First-principles data

MACE-MPA-0 (machine-learned potential) predicts that ordered K₀.₅Na₀.₅Ta₀.₅Nb₀.₅O₃ (Pmmm) (remark: doubtful: the cell and its end members may not have kept one structure) has an energy of mixing from K2TaNbO6 and Na2TaNbO6 in the P4/mmm structure of 1.512 meV/atom.